Cd3Zn2STe4 [Cm], biaxially strained by -2.4% in the (010) plane; GGA-PBEsol; energy relative to the unstrained cell 8.752 meV/atom; mean in-plane stress, positive in tension -1.982 GPa